Calculated properties

According to r2SCAN+rVV10, one adsorbed Ge atom on an Fe(100) substrate (remark: not checked against measurements) has an adatom adsorption energy, E_ads = E(slab+atom) − E(slab) − E(atom) of -5.220 eV. At the r2SCAN+rVV10 level, one adsorbed Al atom on an Pd(100) substrate (remark: this method missed its lab check on metal adatoms; the slab's magnetism may be an artefact) shows an adatom adsorption energy, E_ads = E(slab+atom) − E(slab) − E(atom) of -5.746 eV. According to HSE06+D3(BJ)//r2SCAN+rVV10, one adsorbed Pb atom on the bare (101̄0) surface of AlN (remark: the same calculation in r2SCAN+rVV10 missed its lab check on metal adatoms) has an adatom adsorption energy, E_ads = E(slab+atom) − E(slab) − E(atom) of -2.696 eV. According to rev-vdW-DF2, one adsorbed Zr atom on the bare (110) surface of RuAl (remark: the same calculation in r2SCAN+rVV10 missed its lab check on metal adatoms) has an adatom adsorption energy, E_ads = E(slab+atom) − E(slab) − E(atom) of -7.038 eV. At the r2SCAN+rVV10 level, one adsorbed Y atom on an Rh(100) substrate (remark: this method missed its lab check on metal adatoms; the program warned about an electronic state) shows an adatom adsorption energy, E_ads = E(slab+atom) − E(slab) − E(atom) of -7.079 eV. At the PBEsol level, one adsorbed Mn atom on the bare (100) surface of MgO (remark: the same calculation in r2SCAN+rVV10 missed its lab check on metal adatoms) shows an adatom adsorption energy, E_ads = E(slab+atom) − E(slab) − E(atom) of -1.054 eV. At the PBEsol level, one Mo atom adsorbed on two Pd monolayers grown pseudomorphically on W(110) (remark: the same calculation in r2SCAN+rVV10 missed its lab check on metal adatoms; a lower site may have been missed; the adatom is metastable, as it's lower once it enters or rearranges the surface; the added element's arrangement is assumed) shows an adatom adsorption energy, E_ads = E(slab+atom) − E(slab) − E(atom) of -5.244 eV. At the RPBE level, an isolated Co adatom on Al(111) with 25% Ru in the top layer (remark: the same calculation in r2SCAN+rVV10 missed its lab check on metal adatoms; the adatom is metastable, as it's lower once it enters or rearranges the surface; functionals disagree on its spin; the added element's arrangement is assumed) shows an adatom adsorption energy, E_ads = E(slab+atom) − E(slab) − E(atom) of -2.843 eV. At the PBEsol level, one adsorbed Bi atom on an Mg(0001) substrate (remark: the same calculation in r2SCAN+rVV10 missed its lab check on metal adatoms) shows an adatom adsorption energy, E_ads = E(slab+atom) − E(slab) − E(atom) of -3.113 eV. According to r2SCAN+rVV10, one adsorbed Re atom on an Cu(100) substrate (remark: this method missed its lab check on metal adatoms; functionals disagree on its spin) has an adatom adsorption energy, E_ads = E(slab+atom) − E(slab) − E(atom) of -3.562 eV. According to r2SCAN+rVV10, a single Mg adatom on monolayer 1T-HfS2 (remark: this method missed its lab check on metal adatoms; may depend on the cell and k-mesh) has an adatom adsorption energy, E_ads = E(slab+atom) − E(slab) − E(atom) of -1.521 eV. According to RPBE, a lone Pt adatom on W-terminated WC(0001) with nothing else adsorbed (remark: the same calculation in r2SCAN+rVV10 missed its lab check on metal adatoms) has an adatom adsorption energy, E_ads = E(slab+atom) − E(slab) − E(atom) of -5.685 eV. At the r2SCAN+rVV10 level, one vanadium atom adsorbed on the bare (001) face of β-phase Mo₂N (remark: this method missed its lab check on metal adatoms; the slab's magnetism may be an artefact) shows an adatom adsorption energy, E_ads = E(slab+atom) − E(slab) − E(atom) of -3.409 eV. At the RPBE level, an isolated Mo adatom on Ag(111) under 1.5% biaxial compressive strain (remark: the same calculation in r2SCAN+rVV10 missed its lab check on metal adatoms) shows an adatom adsorption energy, E_ads = E(slab+atom) − E(slab) − E(atom) of -1.384 eV. At the RPBE level, one adsorbed Hf atom on an Mo(211) substrate (remark: the same calculation in r2SCAN+rVV10 missed its lab check on metal adatoms) shows an adatom adsorption energy, E_ads = E(slab+atom) − E(slab) − E(atom) of -6.054 eV. At the PBEsol level, a single Al adatom on Ir(111) under 1.5% of biaxial tension (remark: the same calculation in r2SCAN+rVV10 missed its lab check on metal adatoms) shows an adatom adsorption energy, E_ads = E(slab+atom) − E(slab) − E(atom) of -4.861 eV. According to RPBE, one adsorbed Hf atom on an Nb(110) substrate (remark: the same calculation in r2SCAN+rVV10 missed its lab check on metal adatoms) has an adatom adsorption energy, E_ads = E(slab+atom) − E(slab) − E(atom) of -4.959 eV. According to r2SCAN+rVV10, a single Na adatom on clean Si(100)-p(2×2) with buckled dimers (remark: this method missed its lab check on metal adatoms; probably depends on the cell's size) has an adatom adsorption energy, E_ads = E(slab+atom) − E(slab) − E(atom) of -2.397 eV. At the r2SCAN+rVV10 level, one adsorbed Mn atom on an Pt(111) substrate (remark: this method missed its lab check on metal adatoms; the program warned about an electronic state) shows an adatom adsorption energy, E_ads = E(slab+atom) − E(slab) − E(atom) of -4.276 eV. At the RPBE level, one adsorbed Si atom on an Ru(101̄0) substrate (remark: not checked against measurements; the program warned about an electronic state; the slab's magnetism may be an artefact) shows an adatom adsorption energy, E_ads = E(slab+atom) − E(slab) − E(atom) of -5.676 eV. According to PBEsol, a single Fe adatom on Re(0001) (remark: the same calculation in r2SCAN+rVV10 missed its lab check on metal adatoms) has an adatom adsorption energy, E_ads = E(slab+atom) − E(slab) − E(atom) of -4.765 eV. At the r2SCAN+rVV10 level, one adsorbed Ge atom on an Ta(100) substrate (remark: not checked against measurements) shows an adatom adsorption energy, E_ads = E(slab+atom) − E(slab) − E(atom) of -6.411 eV. According to r2SCAN+rVV10, an individual hafnium atom adsorbed on TiN(111) with a full oxygen adlayer continuing the nitrogen sublattice (remark: this method missed its lab check on metal adatoms; an idealized termination) has an adatom adsorption energy, E_ads = E(slab+atom) − E(slab) − E(atom) of -6.502 eV. At the HSE06+D3(BJ)//r2SCAN+rVV10 level, a single nitrogen atom supported on bare α-Al₂O₃(0001) (remark: not checked against measurements) shows an adatom adsorption energy, E_ads = E(slab+atom) − E(slab) − E(atom) of -0.955 eV.